compound & symmetry & system & functional & remark & result \\
\hline
ionizing collision of an electron with a free GeFI$_{3}$ molecule producing GeFI$_{2}$ + I⁺ + 2e & - & - & B2GP-PLYP-D3(BJ)//ωB97X-D3(BJ) & not checked against measurements & thermochemical threshold at 0 K 12.71 eV \\
O⁻ + CrBr$_{2}$⁺ ion-pair channel of gas-phase CrOBr$_{2}$ under electron impact & - & - & r²SCAN-D4//ωB97X-D3(BJ) & not checked against measurements & thermochemical threshold at 0 K 12.73 eV \\
CH$_{3}$C(C)O(ads) → CH$_{3}$CO(ads) + C(ads) on Ir(111) & - & - & rev-vdW-DF2 & - & C–C distance at the transition state (breaking bond) 1.96 Å; imaginary frequency of the transition state (magnitude, rigid slab) 340 1/cm; transition-state net Bader charge of the adsorbate -0.61 e; E$_{ZPE}$(TS) − E$_{ZPE}$(IS) -0.04 eV \\
gallium mononitride & - & nitrogen self-interstitial complexed with the nitrogen self-interstitial ($\mathrm{N_{i}}$–$\mathrm{N_{i}}$), charge +2 & r²SCAN & - & avg. Bader charge (2 N sites, 2.9 Å from defect center) -1.60 e; avg. Bader charge (2 N sites, 3.1 Å from defect center) -1.59 e; avg. Bader charge (2 Ga sites, 3.2 Å from defect center) 1.62 e; Ga Bader charge (one atom, 3.5 Å from the defect center) 1.62 e; N Bader charge (one atom, 3.9 Å from the defect center) -1.60 e \\
hydroxylated monoclinic HfO2(-111), with 2.3 terminal OH and 2.3 bridging OH per nm² & - & surface Hf atom (bonded to 7 O, and to F of the adsorbate; 1.9 Å below the adsorbate-free surface's top heavy atom) beside reacted ClF3 (split into ClF2 (on Hf) and F (on Hf)), coverage 0.76 per nm² & r²SCAN ΔSCF on r²SCAN+rVV10 geometries & its lab check passed, but had no case like this; other products may be lower; less sure for a transition metal in a compound & binding energy offset of the hafnium 4f7/2 photoemission peak from the substrate's own peak 0.61 eV; initial-state term of ΔE$_{B}$(Hf 4f7/2) relative to the substrate line 0.56 eV; core-hole screening contribution to the Hf 4f7/2 BE shift relative to the substrate signal 0.05 eV \\
Rh(acac)(CO)2 adsorbed on Al/Rh-terminated RhAl(110) & - & acac: acetylacetonate & r²SCAN+rVV10//rev-vdW-DF2 & the same calculation in rev-vdW-DF2 missed its lab check on binding energies & G$_{ads}$ (harmonic), 10 Pa, 200 °C -1.66 eV; G$_{ads}$ (harmonic), 10 Pa, 300 °C -1.33 eV; G$_{ads}$ (harmonic), 10 Pa, 400 °C -1.01 eV \\
In-Ga-Zn oxide (amorphous, 1:1:2 metal atomic ratio) & - & O atom (neighbours Ga at 1.81 Å (which has 3 O), In at 2.07 Å (5 O), In at 2.16 Å (5 O); 2.71 Å from the defect) at an O vacancy (charge +1; the missing O was bonded to 1 In and 2 Ga; nearest metals Ga at 1.8 Å, In at 2.3 Å, Ga at 3.0 Å, Zn at 3.1 Å and Ga at 3.4 Å) & LAK on r²SCAN geometries & a learned potential made the glass; it may ionize in a larger cell; this form is never the stable one in HSE06 & N$_{s}$↑ − N$_{s}$↓ in the atom's PAW sphere 0.011 electrons; spin-up minus spin-down p occupancy of the atom's PAW sphere 0.062 electrons \\
amorphous InGaZnO4 of low density (5.53 g/cm³) & - & In atom (neighbours O at 2.04, 2.07, 2.13 and 2.14 Å; nearest metal Ga at 3.05 Å; 2.18 Å from the defect) at an O vacancy (charge +2; the missing O was bonded to 1 In, 1 Ga and 1 Zn; nearest metals Ga at 1.8 Å, Zn at 1.8 Å, In at 2.2 Å, Zn at 2.8 Å and Zn at 3.3 Å) & LAK on r²SCAN geometries & such values missed their lab check, which had only other elements; a learned potential made the glass & C_Q (e²qQ/h) of ¹¹⁵In 327 MHz; η$_{Q}$ 0.57 \\
gaseous MoCl3(NEt2)⁺ & - & doublet, cation of: trichloro(diethylamido)molybdenum & ωB97X-D3(BJ) & - & Hirshfeld charge of the molybdenum atom 0.75 e; Hirshfeld q$_{min}$(Cl) -0.05 e; maximum Hirshfeld atomic charge q$_{max}$(Cl) -0.02 e; sum of Hirshfeld atomic charges over the diethylamido ligand 0.36 e; Hirshfeld atomic spin population of molybdenum 0.83; lowest Hirshfeld spin population among the chlorine atoms 0.05 \\
the reaction SiClOC(CH3)(CHC(CH3)(O))* → SiOC(CH3)(CHC(CH3)(O))* + Cl* on Si-terminated PtSi(011) (axes b < a < c) & - & - & rev-vdW-DF2 & this method missed its lab check & E$_{TS}$ − E$_{IS}$, with the adsorbed reactant as initial state 0.41 eV \\
(001)Si/HfO$_{2}$ structure & - & Si atom (bonded to 3 Si at 2.32 to 2.35 Å and 1 Sb at 2.60 Å; bonded to the added Sb; 1.9 Å into the Si from the interface) at a Si dangling bond (backed by three Si) with Sb in place of the Si (charge 0; 0.3 Å into the Si from the interface) in a stack & PBEsol ΔSCF on HSE06 geometries & atoms' shifts narrowly missed their lab check; one small model of the interface; the frozen core made Si's shifts 12% too large in test molecules & ΔE$_{B}$(Si 2p) relative to the same atom in the defect-free system 0.22 eV; ΔE$_{B}$^initial(Si 2p) vs. the same atom without the defect 0.29 eV; final-state contribution to the Si 2p core-level shift relative to the same atom without the defect -0.07 eV \\
the gas-phase dissociative electron attachment e⁻ + PdH(acac) → Pd(acac) + H⁻ & - & acac: acetylacetonato & r²SCAN-D4//ωB97X-D3(BJ) & not checked against measurements & thermochemical threshold at 0 K 1.71 eV \\
SiHCl$_{3}$ adsorbate on W(110) & - & - & rev-vdW-DF2 & some starts fell apart, so it may be short-lived & change in zero-point energy upon adsorption 0 eV; q$_{ads}$ (Bader) -0.11 e; adsorption-induced work function change at a coverage of one adsorbate per 1.14 nm² -1.05 eV; maximum harmonic vibrational wavenumber of the adsorbate 2212 1/cm \\
4H-SiC & P63mc & Ga on Si's site next to a vacancy of C, on the hexagonal site of Si and the quasi-cubic site of C, net spin 0 μB at charge +1 and 1 μB at charge 0 & HSE & such barriers missed their lab check, and real ones can be far lower & Marcus electron-capture barrier, q = +1 0.16 eV; classical hole capture barrier at charge 0 from the configuration coordinate diagram 1.48 eV; activation barrier for capture of a hole at charge 0, Marcus model 1.32 eV \\
SiOCH, modeled as methylated amorphous SiO$_{2}$ with 2.8 Si-CH$_{3}$ and 1.4 OH per nm² & - & reaction O-H* + SiHCl3 → O-SiHCl2* + HCl, 1.45 nm² cell & optB88-vdW//r²SCAN+rVV10 & not checked against measurements; one patch of a glass that a learned potential made; the slab may have a lower form & ΔE$_{rxn}$ (separated reactants → adsorbed products) -0.83 eV; reaction energy between isolated reactants and isolated products -0.54 eV; byproduct desorption energy, E$_{des}$ 0.29 eV \\
clean Ru(0001) & - & reaction RuCp2 → C10H9Ru* + H* (by C-H scission; RuCp2 = bis(cyclopentadienyl)ruthenium) at a full inhibitor layer of 3-hexyne (bound by hexyne → C6H9* + ½ H2; 3.2 per nm²), 1.57 nm² cell & optB88-vdW//r²SCAN+rVV10 & not checked against measurements; a higher saddle may lie on the way; the inhibitors move aside, over an unknown barrier & saddle-point energy relative to the isolated reactants 2.35 eV; activation energy from the adsorbed state 3.14 eV; E$_{TS}$(inhibited) − E$_{TS}$(uninhibited), each at its best site 3.91 eV \\